Calculated properties

We ran MACE-MPA-0 (machine-learned potential) on orthorhombic Mg$_2$S$_3$TeZn$_2$ (Amm2) and found that its shear modulus (Hill average) is 18.64 GPa, its Young's modulus (Hill average) is 49.81 GPa, its highest zone-centre vibration of the computed cell is 348.7 cm⁻¹, its energy of mixing from Zn4S3Te and Mg4S3Te in the Amm2 structure is 11.61 meV/atom, its Poisson's ratio (Hill average) is 0.336 and its longitudinal speed of sound in a polycrystal is 4.662 km/s.
We ran DFT (r2SCAN) on a neutral Pd$_{\mathrm{Cd}}$ center in tetragonal AsCdPd$_5$ (P4/mmm) (cell size N$_{atoms}$ = 28) and found that its mean outward shift of the defect site's first shell of neighbours is -0.033 Å and its largest shift of a host atom is 0.043 Å.
We ran DFT (PBEsol) on the (100) surface of TiPtSi2 (Pmn21) (8.1 Å film) (remark: doubtful: it includes the strain energy of another functional's geometry) and found that its surface energy is 1.3 J/m².
When the (001) facet of monoclinic Ni$_3$Sn$_2$Zn$_2$ (C2/m) (thickness t = 9.4 Å) is calculated with PET-OMat-S (machine-learned potential), the surface energy is 1.1 J/m².
We ran PBEsol+U on the (001) facet of monoclinic Ge$_2$O$_6$Ti (C2) (thickness t = 5.8 Å) and found that its ionization potential is 7.2 eV.
We ran DFT (PBE) on the (11-20) facet of rhombohedral GaLiTe$_2$ (R3m) (thickness t = 19.8 Å) and found that its surface energy is 0.1 J/m².
When a 2D sheet of trigonal Se$_8$SnTi$_3$ (P-3m1) (2-layer) is calculated with DFT-LDA, the cleavage energy is 0.3 J/m².
When a neutral S-on-Pt antisite in PtS (P42/mmc) (under -0.75% of biaxial strain in the (001) plane, 32-atom cell) is calculated with PBE0@PBE, the calculated widest gap near the Fermi level is 1.790 eV and the calculated gap between filled and empty levels is 1.790 eV. Measurements on undoped PtS (P42/mmc) find an optical gap of 0.8 eV (300 K, direct).